Calculated properties

compound  symmetry  method  absorptive part ε<sub>2</sub> of the interband dielectric function averaged from 800 to 2500 nm
AuBa<sub>2</sub>GaN  P2<sub>1</sub>/m  r2SCAN+rVV10  17
ScIrSb  Pnma  r²SCAN  24